DFT results

one Co adatom on 0.25 ML Cl/Cu(100) by transition-state theory on RPBE (remark: not checked against measurements; the added element's arrangement is assumed; the prefactor is assumed, and may be tenfold off) => rate per path of hopping in the easiest direction (25 °C) 3.4e+08 s⁻¹, rate per path of hopping in the easiest direction (100 °C) 3.1e+09 s⁻¹, rate per path of hopping in the easiest direction (250 °C) 4.1e+10 s⁻¹, rate per path of hopping in the easiest direction (400 °C) 1.8e+11 s⁻¹
a single In adatom on Nb(110) by transition-state theory on PBEsol with r2SCAN+rVV10's prefactor (remark: the same calculation in r2SCAN+rVV10 missed its lab check on barriers; only a scale, as the barrier is under 3 kT) => rate per path of hopping in the easiest direction (400 °C) 1e+11 s⁻¹
isolated Pt atom on F–Si(111) with one F bonded to every outermost Si atom by transition-state theory on PBEsol with r2SCAN+rVV10's prefactor (remark: the same calculation in r2SCAN+rVV10 missed its lab check on barriers; the adatom is metastable, as it's lower once it enters or rearranges the surface; it lies within the top layers, so is no ordinary adatom; the saddle lies beneath the surface; an idealized termination) => rate per path of hopping in the easiest direction (25 °C) 1.1e+07 s⁻¹, rate per path of hopping in the easiest direction (100 °C) 1.3e+08 s⁻¹, rate per path of hopping in the easiest direction (250 °C) 2.1e+09 s⁻¹, rate per path of hopping in the easiest direction (400 °C) 1e+10 s⁻¹
lone Pd ad-atom on Rh(110) by transition-state theory on RPBE with PBEsol's prefactor (remark: the same calculation in r2SCAN+rVV10 missed its lab check on barriers) => rate per path of hopping in the easiest direction (25 °C) 5300 s⁻¹, rate per path of hopping in the easiest direction (100 °C) 280000 s⁻¹, rate per path of hopping in the easiest direction (250 °C) 2.5e+07 s⁻¹, rate per path of hopping in the easiest direction (400 °C) 3.1e+08 s⁻¹